Computed values

A surface W atom (bonded to 10 W, and to F of the adsorbate; 0.1 Å above the adsorbate-free surface's top heavy atom; one of 5 alike) beside reacted ClF3 (split into Cl (on W) and 3 × F (on W)) on bare (110)-oriented tungsten surface (adsorbed at an areal density of 0.88/nm²) was studied in PBEsol ΔSCF on r²SCAN+rVV10 geometries (remark: its lab check passed, but had no case like this; other products may be lower), where its Fermi-referenced W 4f7/2 XPS binding energy calibrated to a single measured peak equals 31.38 eV and its W 4f7/2 binding energy shift relative to the substrate peak equals -0.01 eV.